* Si, As_Si-C_i, charge +1, C1 symmetry: HSE06 at r2SCAN's lattice average C–Si bond length (2 bonds of the defect C, 64-site supercell, single k-point) 1.757 Å